According to r2SCAN, La₂BC₂ (space group No. 12) has an ε′(633 nm) of 2.8 and an imaginary part of the dielectric constant at a wavelength of 633 nm of 4.5.
According to r2SCAN, Ni₅CuAl₂ (space group No. 139) has an ε′(633 nm) of -11 and an imaginary part of the dielectric constant at a wavelength of 633 nm of 24.
According to r2SCAN, Ca₂Cu₄Si₃P (space group No. 99) has an ε′(633 nm) of 3.5 and an imaginary part of the dielectric constant at a wavelength of 633 nm of 13.
At the r2SCAN level, Pd₆Au₂In (space group No. 12) shows an ε′(633 nm) of -9.8 and an imaginary part of the dielectric constant at a wavelength of 633 nm of 19.